## initially bare GaAs(110), after adsorbing 4.4 HCl per nm², 1.35 nm² cell
r2SCAN+rVV10 results
remark: from a provisional projection
mean ICOHP of the intact As–Ga back bonds before modification, for surface As bonded to 1 H of the added atoms: -5.25 eV
back-bond strength as mean ICOHP after modification, intact As–Ga bonds of surface As bonded to 1 added H: -5.04 eV